## P21/c ZrO2 with 6.25% of the cations replaced by Ca and 6.25% by Mo, 0 GPa, Zr28Ca2Mo2O64 quasirandom supercell, single configuration
r2SCAN+rVV10 results
effective coordination number of Ca: 6.7
average first-shell bond length of Ca: 2.289 Å
effective coordination number of Zr: 6.6
average first-shell bond length of Zr: 2.139 Å
effective coordination number of Mo: 6.0
average first-shell bond length of Mo: 1.958 Å